Compound	Space group	Method	Remark	Formation energy referenced to the Pm-3m phases of CaSiO3 and CaGeO3 [meV atom⁻¹]
cubic Ca2SiGeO6	Fm-3m	RPA@r2SCAN	doubtful: the cell and its end members may not have kept one structure	-2.651